Computed values

Q: What does PET-OMAD-S (machine-learned potential) give for W substituting for Nb in Ta6Nb2CN3 in P2/m (1 in 4)?
A: The substitution energy is 1.05 eV.

Q: What does r2SCAN+D3(BJ) give for the point defect Sn$_{\mathrm{Ga}}$ (site 4 of 8) in monoclinic ordered GaTe$_{0.375}$Se$_{0.375}$S$_{0.25}$ in No. 8 (site fraction 1/16)?
A: The substitution energy is 1.52 eV.